Calculated properties

r2SCAN+rVV10 predicts that the etch step *Al + *OH + HBr(g) → *Al-Br + H2O(g) (HBr turning OH into H2O) on AlN(0001), with OH on three in four of the top Al atoms and H2O on the rest (1.00 nm² cell) (remark: other bonds change too; the polar slab has an unscreened field; the surface is metastable, as it has a lower form) has a Al-Br distance in the product between the atoms that were meant to bond of 3.90 Å.